Simulation summary

Zn₄Nb in R-3m, constrained to the NbAu₄ lattice by r2SCAN+rVV10 → calculated band gap 0.0 eV
Mg3Zn3Se4Te2 in P3m1, on the lattice of Mg3Cd3Se4Te2 by HSE06 → calculated band gap 1.5 eV
Ca2MnBr6 in R-3 by DD-RSH-CAM → calculated band gap 6.6 eV
GaSCl in Amm2, under biaxial strain of +1.5% in the (001) plane, other dimensions fixed by r2SCAN+D4 → calculated band gap 2.9 eV
Ru4PtRh3Co6 in Pm by GGA-PBEsol → calculated band gap 0.0 eV
Sn₂PdCa in Cmcm by HSE06 → calculated band gap 0.0 eV
Sn₃HfS₆Se₂ in P3m1 by optB88-vdW → calculated band gap 0.5 eV
TiHf₃S₄Se₄ in P-3m1 by r2SCAN+D3(BJ) (remark: doubtful: the gap is so narrow that the bands may be crossed or inverted) → calculated band gap 0.1 eV
CuPt₄Ni₃ in P4/mmm, at 10 GPa by HSE06 → calculated band gap 0.0 eV
Al₃Ni₄MgCa₂ in P-4m2, uniaxially strained by +1.6% along [001] by r²SCAN → calculated band gap 0.0 eV
TiCr2TaC2 in P63/mmc by HSEsol → calculated band gap 0.0 eV
AuS2Cl in C2221, on the lattice of AuS2Br by HSE06+D3 → calculated band gap 1.9 eV